r2SCAN+rVV10 gives the band of the Mo-O stretch of O bonded to Mo (mixed with the Si-O stretch of O bonded to Mo and Si; the higher in wavenumber of 2 such; one mode per cell) at the reacting site after the step O-MoOCl3* + H → O-MoOCl2* + HCl (earlier: MoOCl4 binds at O-H and loses Cl as HCl) on α-cristobalite SiO2(101) slab bearing 4.9 single silanols (≡Si-OH) per square nanometer of surface (simulation cell of 1.6 nm²) (remark: the product may have lower forms) a mean bond length ⟨r⟩ of the stretching bonds of 1.658 angstrom, a bond-projected interatomic force constant in Cartesian coordinates of 53.3 eV/Å² and a contribution of the assigned motion to the band of 55 %.